Simulation summary

- 2H-ZnS, biaxially strained by +3% in the (0001) plane, cell otherwise fixed: HSE06 calculated band gap 3.27 eV [expt.: unstrained ZnS (2H, P63mc): band gap = 3.91 eV (2 K, gap at Gamma)]
- ScAlN2 (P4/mmm): PBEsol calculated band gap 0.60 eV